DFT results

* GaTe (gallium telluride) [C2/m]: r2SCAN+rVV10 electron mass within layers 0.31 m_e, electron density of states mass 0.97 m_e, effective density of conduction states at 300 K 2.4e+19 per cm³, distance to the next conduction band 0.85 eV, hole mass 0.41 m_e, hole mass within layers 0.42 m_e; vs observed: GaTe (monoclinic, C2/m): hole mass 1.34 m_e
* La8Rh2C (lanthanum rhodium carbide) [C2/m]: r2SCAN mean Bader charge (La) 0.72 e, mean Bader charge (Rh) -1.88 e, mean Bader charge (C) -2.00 e
* Zr6As2S [C2/m]: r2SCAN elastic constant (C44) 78.3 GPa, elastic constant (C55) 62.4 GPa, elastic constant (C66) 95.0 GPa, elastic constant (C15) 2.3 GPa, elastic constant (C25) -0.2 GPa, elastic constant (C35) -4.9 GPa
* HfCoAs [F-43m]: r2SCAN electron density of states mass 6.8 m_e, effective density of conduction states at 300 K 4.4e+20 per cm³, distance to the next conduction band 1.14 eV, hole mass 1.3 m_e, hole density of states mass 5.4 m_e, effective density of valence states at 300 K 3.2e+20 per cm³
* BaCa2As2 [P-3m1]: r2SCAN+rVV10 shear modulus 23.2 GPa, Young's modulus 58.2 GPa, Poisson ratio 0.26, density 3.75 g/cm³, hydrostatic bulk modulus 39.5 GPa, universal anisotropy index 0.42
* Zr3Be2B4 (zirconium beryllium boride) [C2/m]: r2SCAN permittivity at 633 nm (ε1) 2.6, permittivity at 633 nm (ε2) 9.6
* La5Mg intermetallic [P-62m]: r2SCAN interband ε2 (3 eV) 8.2, interband ε2 (5 eV) 3.1
* ZnNiO(AsO4) [Pnma]: r2SCAN+U electron mass (along b) 0.63 m_e, electron mass (along c) 0.87 m_e, electron mass (along a) 1.0 m_e
* CaIr2B2 (calcium iridium boride) [Fddd]: r2SCAN states at the Fermi level per eV per atom of its element (Ca 3d) 0.11, states at the Fermi level per eV per atom of its element (Ir 5d) 0.15, states at the Fermi level per eV per atom of its element (B 2p) 0.11
* Tl2PuBr2Cl4 [C2/m]: r2SCAN+U mean Bader basin volume (Tl) 33.5 Å³, mean Bader basin volume (Pu) 18.2 Å³, mean Bader basin volume (Br) 38.2 Å³, mean Bader basin volume (Cl) 32.6 Å³
* Y6CTe5 [C2/m]: r2SCAN+rVV10 nearest neighbours (Y–C) 2.53 Å, nearest neighbours (Y–Te) 3.04 Å
* Fr2Cu3NiF10 (francium copper nickel fluoride) [P-1]: r2SCAN+U nearest neighbours (Cu–F) 1.85 Å, nearest neighbours (Ni–F) 1.99 Å, nearest neighbours (Fr–F) 2.95 Å